tetragonal SrLi2GeS4 [No. 121], +0.8% biaxial strain in the (001) plane / GLLB-SC / harmonic average of the effective mass of holes over crystal directions 0.819 mₑ
hexagonal NbCo3Li2O8 [No. 186], +2.4% uniaxial strain along [11-20] / GGA-PBE (remark: doubtful) / harmonic average of the effective mass of holes over crystal directions 3.972 mₑ
tetragonal ZrSnSe4 [No. 82], +3% biaxial strain in the (001) plane, other dimensions held / GLLB-SC / harmonic average of the effective mass of holes over crystal directions 1.117 mₑ
MgSnO2 [Imma], -3.6% uniaxial strain along [010] / PBE+D3(BJ) (remark: doubtful) / harmonic average of the effective mass of holes over crystal directions 0.635 mₑ